methanol on the bare MgO(100) surface (molecular adsorbate, areal density 0.71 nm⁻²) was studied in r2SCAN+rVV10, where its shortest bond from adsorbate O to surface Mg equals 2.18 Å, its shortest hydrogen bond (O-H···O, from the adsorbate's H to the acceptor) equals 1.72 Å, its largest change in O-H bond length on adsorption equals 0.038 Å, its largest change in C-O bond length on adsorption equals 0.002 Å and its largest change in C-H bond length on adsorption equals -0.002 Å.